Computed values

LaAgSeSO$_{8}$ in P3m1, No. 156 by WC (remark: doubtful: the cell and its end members may not have kept one structure) → enthalpy of mixing ΔH$_{mix}$ from the P$\bar{3}$m1 end members LaAgS$_{2}$O$_{8}$ and LaAgSe$_{2}$O$_{8}$ 7.378 meV atom⁻¹